Crystal & Space group & System & Functional & Frequency ω at which the normalized cumulative κL reaches 50% [1/cm] & Frequency ω at which the normalized cumulative κL reaches 90% [1/cm] \\
\hline
MnCr2Se4 & C2/m & at 600 K & r2SCAN & 62 & 129 \\
Zr₃GeO₈ & No. 121 & at 600 kelvin & r2SCAN & 94 & 359 \\
BiMgO(AsO4) & P-1 & at 300 K & r2SCAN & 41 & 154 \\
GdGaGe₂O₇ & No. 14 & at 300 kelvin & r2SCAN & 55 & 133 \\
AgHfO(PO₄) & No. 15 & at 300 kelvin & r2SCAN & 111 & 625 \\
Rb2PtS2 & Immm & at 300 K & r2SCAN+rVV10 & 50 & 145 \\
CsNaSe & No. 129 & at 300 kelvin & r2SCAN+rVV10 & 30 & 115 \\
Y₂CuB₄O₁₀ & No. 14 & at 600 kelvin & r2SCAN & 80 & 611 \\
LuZnPO & R-3m & at 600 K & r2SCAN & 51 & 123 \\
TiMnRhSi & No. 216 & at 300 kelvin & r2SCAN & 137 & 272 \\
yttrium indate (YInO₃) & No. 185 & at 300 kelvin & r2SCAN & 59 & 134 \\
Al₅As₃S₃ & No. 25 & at 600 kelvin & r2SCAN & 55 & 121 \\
HgGaSbTe & No. 160 & at 300 kelvin & r2SCAN+rVV10 & 46 & 78 \\
CuInF₆ & No. 148 & at 600 kelvin & r2SCAN & 51 & 150 \\
chalcopyrite-type LiPN₂ & - & at 600 kelvin & r2SCAN & 157 & 359 \\
colquiriite-type LiCaNiF₆ & - & at 300 kelvin & r2SCAN+U & 64 & 183 \\
La₂GaSbO₇ & No. 74 & at 600 kelvin & r2SCAN & 69 & 275 \\
BaGa₂Se₄ & No. 97 & at 300 kelvin & r2SCAN+rVV10 & 47 & 133 \\
MnAlO(PO₄) & No. 14 & at 600 kelvin & r2SCAN+U & 59 & 227 \\
Ba₂MgSeO₆ & No. 225 & at 300 kelvin & r2SCAN & 71 & 145 \\
HfP2Se6 & R3 & at 300 K & r2SCAN+rVV10 & 30 & 57 \\
Sr5CaSe6 & C2/m & at 300 K & r2SCAN+rVV10 & 63 & 112 \\
CrVMo₂O₆ & No. 146 & at 600 kelvin & r2SCAN+U & 85 & 225 \\
CsZn4(BO3)3 & P2/c & at 600 K & r2SCAN & 42 & 122 \\
Ca(VO)₂(PO₄)₂ & No. 43 & at 300 kelvin & r2SCAN+U & 76 & 269 \\
congolite (Fe-Cl boracite) & - & at 600 kelvin & r2SCAN+U & 73 & 310 \\
Ca₃AlAs₃ & No. 62 & at 300 kelvin & r2SCAN & 57 & 133 \\
NaCoF₃ & No. 62 & at 300 kelvin & r2SCAN+U & 64 & 325 \\
AlSiP & No. 156 & at 300 kelvin & r2SCAN & 100 & 203 \\
MgSi₂₃ & No. 223 & at 600 kelvin & r2SCAN & 65 & 240 \\
Gd₅Y₃O₁₂ & No. 24 & at 600 kelvin & r2SCAN & 47 & 97 \\
americium(III) oxybromide (AmOBr) & No. 129 & at 300 kelvin & r2SCAN+rVV10 & 56 & 332 \\